Computed values

crystal  method  remark  result
amorphous Sb20Te80  r²SCAN with HSE06's shift  a learned potential made the glass  n(1550 nm) 5.204
amorphous 38.9In2O3·38.9HfO2·22.2ZnO  r²SCAN+rVV10  a learned potential made the glass  mass per unit volume 7.525 g/cm^3; Young's modulus E 108 GPa; average cation coordination number 5.62; average bond distance 2.120 Å; formation energy -2.37 eV per atom